compound & system & method & remark & ECoN in cation layer 7 (numbered from the side with the higher vacuum level) & ECoN in cation layer 8 (numbered from the side with the higher vacuum level) & ECoN in cation layer 9 (numbered from the side with the higher vacuum level) & ECoN in cation layer 10 (numbered from the side with the higher vacuum level) \\
\hline
vacuum-separated Hf$_{0.5}$Zr$_{0.5}$O$_{2}$ (111) slab containing 10 cation layers and constructed from the monoclinic structure (space group P21/c) & plane-by-plane Hf/Zr ordering, uncovered surfaces & r²SCAN+rVV10 & not checked against measurements & 6.7 & 6.7 & 6.7 & 5.6 \\